{"formula": "rock-salt NbC", "sg": "Fm-3m", "xc": "WC", "density of states within about 0.2 eV of the Fermi energy [states/eV per atom]": 0.359, "average Fermi velocity [10⁵ m/s]": 8.231}